Simulation summary

B2 TiCo (Pm-3m) by GGA-PBE -> volume 13.3 Å^3/atom
SiSe2(110) surface (#122), thickness t = 12.1 Å by PBE0@PBE -> E_vac − E_CBM 3.55 eV
SiC (Imm2), N substituting for C, under +2.25% of biaxial strain in the (110) plane, 6.25% N by GGA-PBE -> lattice constant a 3.064 Å, b-axis lattice constant 3.166 Å, cell parameter along the c axis 4.478 Å, mean dopant–neighbour distance over the 4 closest atoms 1.959 Å, ΔV_atom/V_atom -0.466 %
AgCd2AlTe4 (#25), I incorporated on the Te sublattice (ITe) (next to 1 Ag, 1 Al and 2 Cd), 1 in every 16 substituted by r2SCAN meta-GGA -> density of electronic states g(E) within roughly 0.4 eV on either side of the Fermi level 0.085 states/eV per atom